{"formula": "CH3C(CH)CH3 on Ru(0001)", "xc": "r2SCAN+rVV10//rev-vdW-DF2", "remark": "the same calculation in rev-vdW-DF2 missed its lab check", "E_f (vs. CH4(g), H2(g)) [eV]": 2.23}